Calculated properties

La2TiAu4O2 (Cmcm)
functional: DFT (r2SCAN)
ρ: 10.98 g/cm³
decomposition energy (negative if stable): 105 meV atom⁻¹
cohesive energy: 5.23 eV atom⁻¹
total density of states (TDOS) at E$_{F}$: 0.42 per eV per atom

SnPb$_{3}$AuKRbCs (Pc)
functional: r2SCAN+rVV10
ρ: 6.35 g/cm³
decomposition energy (negative if stable): -2 meV atom⁻¹
cohesive energy: 2.75 eV atom⁻¹

MoZrSi (Pnma)
functional: DFT (r2SCAN)
ρ: 7.07 g/cm³
decomposition energy (negative if stable): -60 meV atom⁻¹
cohesive energy: 6.08 eV atom⁻¹
total density of states (TDOS) at E$_{F}$: 0.41 per eV per atom

Nb4Cr3Cu3 (P4/nmm)
functional: DFT (r2SCAN)
ρ: 8.18 g/cm³
decomposition energy (negative if stable): 83 meV atom⁻¹
cohesive energy: 4.71 eV atom⁻¹
total density of states (TDOS) at E$_{F}$: 0.64 per eV per atom

Sb$_{2}$SiSe$_{5}$ (P2$_{1}$/c)
functional: r2SCAN+rVV10
ρ: 5.00 g/cm³
decomposition energy (negative if stable): 31 meV atom⁻¹
cohesive energy: 3.33 eV atom⁻¹

CdSrGe (Pnma)
functional: r2SCAN+rVV10
ρ: 5.99 g/cm³
decomposition energy (negative if stable): -39 meV atom⁻¹
cohesive energy: 3.02 eV atom⁻¹
total density of states (TDOS) at E$_{F}$: 0.09 per eV per atom

W$_{7}$Ge$_{3}$ (P4/nmm)
functional: DFT (r2SCAN)
ρ: 16.14 g/cm³
decomposition energy (negative if stable): 66 meV atom⁻¹
total density of states (TDOS) at E$_{F}$: 0.19 per eV per atom

Zr2AgSi (I4/mmm)
functional: DFT (r2SCAN)
ρ: 7.05 g/cm³
decomposition energy (negative if stable): 300 meV atom⁻¹
cohesive energy: 5.05 eV atom⁻¹
total density of states (TDOS) at E$_{F}$: 0.51 per eV per atom

AuSiNS (I4/mmm)
functional: r2SCAN+rVV10
ρ: 8.00 g/cm³
decomposition energy (negative if stable): 368 meV atom⁻¹
cohesive energy: 4.51 eV atom⁻¹
total density of states (TDOS) at E$_{F}$: 0.15 per eV per atom

ZrO2 (C2/m)
functional: DFT (r2SCAN)
ρ: 4.30 g/cm³
decomposition energy (negative if stable): 162 meV atom⁻¹
cohesive energy: 7.37 eV atom⁻¹
measured: ZrO2 (monoclinic, P21/c): density 5.65 g/cm³; ZrO2 (phase not stated): cohesive energy 7.6 eV per atom

TiZrO$_{3}$ (Cc)
functional: r2SCAN+U
ρ: 5.13 g/cm³
decomposition energy (negative if stable): 58 meV atom⁻¹

Mn2Al2Sn3Si2 (Immm)
functional: DFT (r2SCAN)
ρ: 6.20 g/cm³
decomposition energy (negative if stable): 181 meV atom⁻¹
cohesive energy: 3.67 eV atom⁻¹
total density of states (TDOS) at E$_{F}$: 0.30 per eV per atom